Calculations on trigonal barium iron rhodium oxide (BaFeRhO6) [P312, No. 149] with DFT-r2SCAN yield a largest on-site spin moment of 2.196 Bohr magnetons.

With EAM (force field), we obtain for AgCo4Ni3 [P3m1] (-1.5% biaxial strain in the (0001) plane) an average volume per atom of 11.7 Å3/atom.